monoclinic Sr2Zr5N8 (C2/m, no. 12) by r2SCAN meta-GGA → ρ 5.66 g cm⁻³, energy relative to competing phases 44 meV per atom, cohesive energy E_c 6.35 eV/atom
Sc2CrMo2O12 (Fmm2) by r²SCAN+rVV10 → modulus of elasticity in shear 26 GPa, tensile modulus 61 GPa
monoclinic Zr7Nb6N15 (C2/m, no. 12), (001)-oriented surface by r2SCAN meta-GGA → surface energy per unit area 1.44 J m⁻²
Zr8B5AsN4 (P63/mmc) by r2SCAN meta-GGA → modulus of elasticity in shear 148 GPa, tensile modulus 363 GPa
tetragonal BaLa8 (I4/mmm, no. 139) by r²SCAN+rVV10 → calculated E_g 0.00 eV
tetragonal silicon disulfide (I-42d, no. 122) by r²SCAN+rVV10, without spin-orbit coupling, at 300 K → conduction-band density of states effective mass 0.49 m_0, hole DOS mass 3.09 m_0
tetragonal RbZnH2 (P4/mbm, no. 127), (221)-oriented surface by r²SCAN+rVV10 → surface energy per unit area 0.11 J m⁻²
Cs2S4O13 (P-1) by r²SCAN+rVV10 → bulk modulus K 18 GPa
Th7CoCu3Si9 (P-6) by r2SCAN meta-GGA → ΔH_f -0.58 eV/atom
rhombohedral Sn2TeBr2 (R-3m, no. 166) by HSE06 hybrid DFT → calculated direct band gap 1.59 eV, calculated E_g (with SOC) 1.45 eV
hexagonal calcium selenide (P63/mmc, no. 194) by r2SCAN meta-GGA → ρ 3.76 g cm⁻³, energy relative to competing phases 39 meV per atom, cohesive energy E_c 4.59 eV/atom [experiment: CaSe (Fm-3m): density = 3.82 g/cm³, cohesive energy = 185 kcal/mol (six-coordinate structure)]
Zr2Co2Ga3Al7 (Cmm2), (001) surface, no spin by r2SCAN meta-GGA → surface energy per unit area 1.40 J m⁻²
trigonal Ni2In2Ga (P-3m1, no. 164) by GGA-PBEsol → volume 15.9 Å³/atom
cubic TiPtSi (F-43m, no. 216) by r2SCAN meta-GGA → calculated E_g 1.09 eV
hexagonal LiSnP (P63mc, no. 186) by r²SCAN+rVV10 → ρ 3.93 g cm⁻³, energy relative to competing phases 53 meV per atom, cohesive energy E_c 3.24 eV/atom
SmInO3 (Pnma), interstitial H by r²SCAN, against HSE06's band edges (remark: 4f levels left out) → donor ionization energy ΔE_D from the conduction band edge 0.38 eV, acceptor level above the VBM 3.86 eV, depth of the defect's deepest level from the nearer band edge 0.38 eV, E_f(H_i⁺) at the VBM referenced to H2(g) -1.62 eV